First-principles data

With PBE, we obtain for RbLiSe2 (P63/mmc) a direction-averaged hole mass m<sub>h</sub> (harmonic mean) of 0.921 m₀. With PBEsol, we obtain for tetragonal ordered Mg<sub>0.5</sub>Zn<sub>0.25</sub>Cd<sub>0.25</sub>Te (P-4m2, no. 115) (superlattice, 2/2 stacking) a direction-averaged hole mass m<sub>h</sub> (harmonic mean) of 0.283 m₀. Calculations on orthorhombic K<sub>2</sub>PtSeS (Pmmm, no. 47) (superlattice, 1/1 stacking) with LDA yield a direction-averaged hole mass m<sub>h</sub> (harmonic mean) of 1.243 m₀. With r²SCAN, we obtain for monoclinic ordered RbLiSe<sub>0.5</sub>S<sub>0.5</sub> (P2<sub>1</sub>/m, no. 11) (superlattice, 2/2 stacking) a direction-averaged hole mass m<sub>h</sub> (harmonic mean) of 1.113 m₀. Calculations on hexagonal HfSi<sub>2</sub>C<sub>3</sub> (P6<sub>3</sub>mc, no. 186) with r²SCAN yield a direction-averaged hole mass m<sub>h</sub> (harmonic mean) of 0.538 m₀. With rev-vdW-DF2, we obtain for PdBrCl (P2/c) (2 + 2 superlattice) (remark: doubtful) a direction-averaged hole mass m<sub>h</sub> (harmonic mean) of 2.034 m₀. Calculations on trigonal ordered AlAs<sub>0.5</sub>P<sub>0.5</sub> (P3m1, no. 156) (superlattice, 3/3 stacking) with r²SCAN yield a direction-averaged hole mass m<sub>h</sub> (harmonic mean) of 0.397 m₀. Calculations on monoclinic ordered KBr<sub>0.25</sub>Cl<sub>0.25</sub>I<sub>0.5</sub> (Cm, no. 8) (superlattice, 1/1 stacking) with RPBE+D3(BJ) yield a direction-averaged hole mass m<sub>h</sub> (harmonic mean) of 1.099 m₀. With PBE, we obtain for trigonal ordered Mg<sub>0.5</sub>Zn<sub>0.5</sub>O (P3m1, no. 156) (superlattice, 3/3 stacking) a direction-averaged hole mass m<sub>h</sub> (harmonic mean) of 0.887 m₀. With r²SCAN, we obtain for Mg3Zn3SSe5 (Cm) (2 + 2 superlattice) a direction-averaged hole mass m<sub>h</sub> (harmonic mean) of 0.429 m₀. Calculations on hexagonal SiC (P-6m2, no. 187) with rev-vdW-DF2 (remark: doubtful) yield a direction-averaged hole mass m<sub>h</sub> (harmonic mean) of 0.728 m₀. In experiments on SiC (α, P63mc), the hole mass is 1 m_e (weighted average). With PBE+D3(BJ), we obtain for trigonal ordered Cd<sub>0.25</sub>Mg<sub>0.25</sub>Zn<sub>0.5</sub>Se<sub>0.5</sub>S<sub>0.5</sub> (P3m1, no. 156) (superlattice, 4/4 stacking) a direction-averaged hole mass m<sub>h</sub> (harmonic mean) of 0.426 m₀. With PBE, we obtain for rhombohedral Pb<sub>3</sub>CdS<sub>4</sub> (R-3m, no. 166) a direction-averaged hole mass m<sub>h</sub> (harmonic mean) of 0.288 m₀. Calculations on trigonal AlBNAs (P3m1, no. 156) with PBEsol yield a direction-averaged hole mass m<sub>h</sub> (harmonic mean) of 0.314 m₀. With r2SCAN+D3(BJ), we obtain for tetragonal ordered Al<sub>2</sub>Sb<sub>0.5</sub>As<sub>0.5</sub>Bi (P-4m2, no. 115) (superlattice, 1/1 stacking) a direction-averaged hole mass m<sub>h</sub> (harmonic mean) of 0.133 m₀. With PBEsol, we obtain for tetragonal Li<sub>2</sub>SrNb<sub>2</sub>O<sub>7</sub> (I4/mmm, no. 139) a direction-averaged hole mass m<sub>h</sub> (harmonic mean) of 1.605 m₀. Calculations on monoclinic ordered YTa<sub>0.5</sub>Nb<sub>0.5</sub>O<sub>4</sub> (P2, no. 3) (superlattice, 1/1 stacking) with RPBE yield a direction-averaged hole mass m<sub>h</sub> (harmonic mean) of 1.832 m₀. With PBEsol+D3(BJ), we obtain for trigonal MgSn<sub>2</sub>Br<sub>6</sub> (P-31m, no. 162) a direction-averaged hole mass m<sub>h</sub> (harmonic mean) of 0.460 m₀. With PBE+D3(BJ), we obtain for orthorhombic Al<sub>3</sub>PSb<sub>2</sub> (Imm2, no. 44) (remark: doubtful) a direction-averaged hole mass m<sub>h</sub> (harmonic mean) of 0.222 m₀. With PBE, we obtain for MgGeAsP (P-4) (2 + 2 superlattice) a direction-averaged hole mass m<sub>h</sub> (harmonic mean) of 0.183 m₀. With PBE+D3(BJ), we obtain for rhombohedral ordered CsPbBr<sub>1.5</sub>Cl<sub>1.5</sub> (R-3m, no. 166) (superlattice, 1/1 stacking) a direction-averaged hole mass m<sub>h</sub> (harmonic mean) of 0.164 m₀. With PBEsol, we obtain for HfSiC2 (P63mc) a direction-averaged hole mass m<sub>h</sub> (harmonic mean) of 1.028 m₀. With PBEsol, we obtain for orthorhombic Ga<sub>2</sub>O<sub>3</sub> (Cmc2<sub>1</sub>, no. 36) a direction-averaged hole mass m<sub>h</sub> (harmonic mean) of 2.307 m₀. With PBEsol, we obtain for tetragonal RbLiSe (P4/nmm, no. 129) a direction-averaged hole mass m<sub>h</sub> (harmonic mean) of 0.882 m₀. With rSCAN, we obtain for Cd2SeSO8 (Amm2) (superlattice with 1/1 periodicity) a direction-averaged hole mass m<sub>h</sub> (harmonic mean) of 1.738 m₀. Calculations on trigonal ordered Cs<sub>0.5</sub>K<sub>0.5</sub>SnP (P3m1, no. 156) (superlattice, 1/1 stacking) with LAK yield a direction-averaged hole mass m<sub>h</sub> (harmonic mean) of 0.447 m₀. Calculations on monoclinic ordered ZrS<sub>1.5</sub>Te<sub>0.5</sub> (C2, no. 5) with GLLB-SC yield a direction-averaged hole mass m<sub>h</sub> (harmonic mean) of 1.488 m₀. With LDA, we obtain for monoclinic LiCuClBr (Pm, no. 6) (superlattice, 1/1 stacking) (remark: doubtful) a direction-averaged hole mass m<sub>h</sub> (harmonic mean) of 1.058 m₀. With PBEsol, we obtain for monoclinic ordered PbTe<sub>0.25</sub>S<sub>0.25</sub>Se<sub>0.5</sub> (P2<sub>1</sub>/m, no. 11) (superlattice, 2/2 stacking) (remark: doubtful: the gap is so narrow that the bands may be inverted) a direction-averaged hole mass m<sub>h</sub> (harmonic mean) of 0.102 m₀. Calculations on sinoite (Si<sub>2</sub>N<sub>2</sub>O) with PBE yield a direction-averaged hole mass m<sub>h</sub> (harmonic mean) of 2.388 m₀. Calculations on cubic ordered Mg<sub>0.25</sub>Cd<sub>0.75</sub>S (P-43m, no. 215) with WC yield a direction-averaged hole mass m<sub>h</sub> (harmonic mean) of 0.379 m₀. Calculations on hexagonal ordered W<sub>0.5</sub>Mo<sub>0.5</sub>SeS (P-6m2, no. 187) (superlattice, 2/2 stacking) with LDA yield a direction-averaged hole mass m<sub>h</sub> (harmonic mean) of 0.770 m₀ and a max. Γ phonon freq. (computed cell) of 429.1 cm-1.